First-principles data

* Ag1 Cs1 Se4 W1 in I-4: HSEsol formation energy -0.61 eV/atom
* Rb2Mn3Se4 in C222: DFT (r2SCAN) volume 27.7 Å³/atom
* Rb4PdC16Cl6 in Cm: DFT (r2SCAN) volume 19.3 Å³/atom
* Ag8 Co1 O1 in P4/nmm: DFT (r2SCAN) volume 15.8 Å³/atom
* SrMnP2 in P21/m: DFT (r2SCAN) calculated band gap 0.15 eV
* Ta2N3 in P-3m1: r2SCAN+rVV10 net magnetic moment 0.00 μB/atom
* Na2 O6 Te1 Ti1 in R-3: the RPA on the volume (on PBEsol's orbitals) volume by the RPA 11.06 Å³ per atom
* C3 Cu1 Te1 in P-3m1: r2SCAN+rVV10 net magnetic moment 0.00 μB/atom
* LiMn2Ir4Ga in R-3m: DFT (r2SCAN) formation energy -0.40 eV/atom
* Bi1 O6 Ta1 Th1 in Pc, ISPIN = 1: DFT (r2SCAN) volume 13.9 Å³/atom
* Li1 Mn1 Ni1 Si1 in F-43m, transition: Curie: r2SCAN linear response Curie-Weiss temperature by linear response 1664 K, magnon bandwidth by linear response 266 meV
* VF3 in Fd-3m: r2SCAN+U+rVV10 spin polarisation of a current along its best direction 0.0 %, largest altermagnetic splitting 0.00 eV, mean altermagnetic splitting 0.000 eV, lead of the best altermagnetic order over the best other -15.9 meV per magnetic atom
* O6 Si1 Sn2 in P42/mnm: DFT (PBE) net magnetic moment 0.00 μB/atom
* Hf1 La2 S4 Se1 in Pmc21: hybrid DFT (HSE06) calculated least direct gap 0.71 eV
* Cu1 Li1 O4 Pa1 in Imma: DFT (r2SCAN) (remark: the magnetic order is undecided) largest atomic moment 0.65 μB, magnetisation 0.13 T, lead of parallel spins over the best other order 0.0 meV per magnetic atom
* O6 Pt1 Si2 in P-1: r2SCAN+rVV10 bulk modulus 80 GPa